crystal, symmetry, system, functional, remark, surface energy [J/m²]
Au₂SiS₃, "C222, #21", (111) surface, r²SCAN+rVV10, -, 0.4
La₃NTe₃, "Cmce, #64", (100) surface, r²SCAN+rVV10, -, 0.5
Ba₄As₂Te, "I4̄2d, #122", (301) surface, r²SCAN+rVV10, -, 0.7
Sc2TiC2, P-3m1, (10-14) surface, r2SCAN, -, 2.1
Na₂CuSbSe₄, "I4̄, #82", (101) surface, r2SCAN, perhaps lowered by a distortion, 0.3
Hf₆Cd₄Tl₂N₃, "P3m1, #156", (0001) surface, r2SCAN, -, 0.4
Ag2CdSnS4, Pm, (101) surface, r²SCAN+rVV10, -, 0.4
In₈Bi, "I4/mmm, #139", (301) surface, r²SCAN+rVV10, -, 0.5
Ti₃BO, "Cmcm, #63", (010) surface, r2SCAN, -, 2.1
Ca2MgCdAs2Te, R3m, (11-20) surface, r²SCAN+rVV10, -, 0.9
PbHf₄Zr₃O₁₆, "P1, #1", (111) surface, r2SCAN, may be polar, 1.4
Mo₅Ga, "P3̄m1, #164", (011̄2) surface, r2SCAN, -, 2.6
Ba2Sb, I4/mmm, (100) surface, PBEsol, -, 0.5
Ba₂Pd₃PtTl₂In₂, "Pm, #6", (112̄) surface, r2SCAN, -, 0.7
PbLa₇GaAl₇O₂₄, "P1, #1", (101̄) surface, r2SCAN, -, 1.5
Ti₂SnN, "P6₃/mmc, #194", (202̄1) surface, r2SCAN, -, 1.4
GdAsO₃, "Pnma, #62", (010) surface, r2SCAN, -, 0.6
Ni4GaGeSi2, Pm, "(011) surface, no spin", r²SCAN+rVV10, -, 1.9
MgIn₃As₃Te, "C2/m, #12", (001) surface, PBEsol, -, 0.3
NiCuSb₂, "P3̄m1, #164", "(112̄1) surface, treated as non-magnetic", r2SCAN, -, 0.9
InGa₂Sb₃, "Cc, #9", (101) surface, r²SCAN+rVV10, -, 0.6
Pt₂SnSb, "Pmmn, #59", (001) surface, r2SCAN, -, 0.7
Ti₁₆Ru₁₅Cu, "Fm3̄m, #225", (110) surface, r2SCAN, -, 2.7
Li₂Mo₂O₇, "P1̄, #2", (010) surface, r²SCAN+U+rVV10, -, 0.5